Simulation summary

Task: estimate the r²SCAN result for Sc2CuSi2 [C2/m].
Answer: average QTAIM atomic volume of Sc 11.6 Å3, average QTAIM atomic volume of Cu 15.6 Å3 and average QTAIM atomic volume of Si 22.0 Å3

Q: What does r²SCAN give for Zn2PdRh [Fm-3m, #225]?
A: The average QTAIM atomic volume of Rh is 16.6 Å3, the average QTAIM atomic volume of Pd is 16.1 Å3 and the average QTAIM atomic volume of Zn is 10.7 Å3.

Task: estimate the r²SCAN result for Y4FeAg [C2/c].
Answer: average QTAIM atomic volume of Y 22.3 Å3, average QTAIM atomic volume of Fe 30.1 Å3 and average QTAIM atomic volume of Ag 40.1 Å3

Q: What does r²SCAN give for Au3RhMg6 [P21/m, #11]?
A: The average QTAIM atomic volume of Mg is 6.1 Å3, the average QTAIM atomic volume of Rh is 36.9 Å3 and the average QTAIM atomic volume of Au is 33.7 Å3.

Task: estimate the r²SCAN result for Sr2Pd5Ag12 [R-3m].
Answer: average QTAIM atomic volume of Sr 19.3 Å3, average QTAIM atomic volume of Pd 18.0 Å3 and average QTAIM atomic volume of Ag 19.5 Å3

Task: estimate the r²SCAN result for CaY2In9 [P4/mmm].
Answer: average QTAIM atomic volume of Ca 14.3 Å3, average QTAIM atomic volume of Y 17.4 Å3 and average QTAIM atomic volume of In 27.7 Å3

Q: What does r²SCAN give for Zn2Ag [Fd-3m, #227]?
A: The average QTAIM atomic volume of Ag is 18.2 Å3 and the average QTAIM atomic volume of Zn is 13.3 Å3.

Task: estimate the r²SCAN result for ordered PtIn0.5Ga1.5 [Pmc21, #26].
Answer: average QTAIM atomic volume of Pt 22.2 Å3, average QTAIM atomic volume of In 16.6 Å3 and average QTAIM atomic volume of Ga 13.6 Å3

Task: estimate the r²SCAN result for SnCu5U [P63/mmc, #194].
Answer: average QTAIM atomic volume of U 20.8 Å3, average QTAIM atomic volume of Cu 13.3 Å3 and average QTAIM atomic volume of Sn 21.1 Å3

Q: What does r²SCAN give for Pt2Mg9La [I41/amd, #141]?
A: The average QTAIM atomic volume of La is 29.8 Å3, the average QTAIM atomic volume of Mg is 11.2 Å3 and the average QTAIM atomic volume of Pt is 57.3 Å3.

Q: What does r²SCAN give for Bi2Ba6Te3O18 [Immm, #71]?
A: The average QTAIM atomic volume of Ba is 23.7 Å3, the average QTAIM atomic volume of Bi is 16.0 Å3, the average QTAIM atomic volume of Te is 8.5 Å3 and the average QTAIM atomic volume of O is 14.5 Å3.

Task: estimate the r²SCAN result for AlPd2MgSr2 [Ibam, #72].
Answer: average QTAIM atomic volume of Sr 22.8 Å3, average QTAIM atomic volume of Mg 7.6 Å3, average QTAIM atomic volume of Pd 42.7 Å3 and average QTAIM atomic volume of Al 11.5 Å3

Task: estimate the r²SCAN result for RhBO3 [R-3c, #167].
Answer: average QTAIM atomic volume of Rh 11.5 Å3, average QTAIM atomic volume of B 1.5 Å3 and average QTAIM atomic volume of O 10.7 Å3

Task: estimate the r2SCAN+rVV10 result for ZrFr2I6 [Fm-3m, #225].
Answer: average QTAIM atomic volume of Fr 44.1 Å3, average QTAIM atomic volume of Zr 14.1 Å3 and average QTAIM atomic volume of I 49.1 Å3

Q: What does r²SCAN give for orthorhombic perovskite ScNdO3?
A: The average QTAIM atomic volume of Nd is 16.3 Å3, the average QTAIM atomic volume of Sc is 8.1 Å3 and the average QTAIM atomic volume of O is 13.5 Å3.

Task: estimate the r2SCAN+rVV10 result for C8H6BrNO3 [P-1, #2].
Answer: average QTAIM atomic volume of C 9.6 Å3, average QTAIM atomic volume of H 5.6 Å3, average QTAIM atomic volume of O 16.3 Å3, average QTAIM atomic volume of N 7.0 Å3 and average QTAIM atomic volume of Br 33.8 Å3

Task: estimate the r2SCAN+rVV10 result for β-WCl6.
Answer: average QTAIM atomic volume of W 10.7 Å3 and average QTAIM atomic volume of Cl 27.6 Å3

Task: estimate the r²SCAN result for CdRb6O4 [P63mc, #186].
Answer: average QTAIM atomic volume of Rb 25.3 Å3, average QTAIM atomic volume of Cd 16.9 Å3 and average QTAIM atomic volume of O 19.1 Å3

Q: What does r²SCAN give for Ga4Zn3CuBa2 [P-4m2, #115]?
A: The average QTAIM atomic volume of Ba is 26.0 Å3, the average QTAIM atomic volume of Cu is 18.3 Å3, the average QTAIM atomic volume of Zn is 19.5 Å3 and the average QTAIM atomic volume of Ga is 21.8 Å3.

Q: What does r²SCAN give for Ca2LaPd2 [P21/m]?
A: The average QTAIM atomic volume of Ca is 17.2 Å3, the average QTAIM atomic volume of La is 29.0 Å3 and the average QTAIM atomic volume of Pd is 39.3 Å3.

Q: What does r²SCAN give for V5Se2S6 [C2/m, #12]?
A: The average QTAIM atomic volume of V is 9.6 Å3, the average QTAIM atomic volume of Se is 25.2 Å3 and the average QTAIM atomic volume of S is 23.1 Å3.

Q: What does r²SCAN give for Au4LaCa2Sr [R-3m, #166]?
A: The average QTAIM atomic volume of Sr is 18.8 Å3, the average QTAIM atomic volume of Ca is 14.4 Å3, the average QTAIM atomic volume of La is 22.0 Å3 and the average QTAIM atomic volume of Au is 33.5 Å3.

Q: What does r2SCAN+rVV10 give for C13H14ClN3O3 [P-1, #2]?
A: The average QTAIM atomic volume of C is 9.7 Å3, the average QTAIM atomic volume of H is 4.4 Å3, the average QTAIM atomic volume of O is 18.2 Å3, the average QTAIM atomic volume of N is 13.2 Å3 and the average QTAIM atomic volume of Cl is 28.1 Å3.

Q: What does r²SCAN give for ZnLa4N2 [Cmcm, #63]?
A: The average QTAIM atomic volume of La is 24.9 Å3, the average QTAIM atomic volume of Zn is 32.5 Å3 and the average QTAIM atomic volume of N is 17.1 Å3.